DFT results

GW (G0W0 from PBE) gives SiCO4 (space group Cmmm) a calculated Eg of 3.44 eV.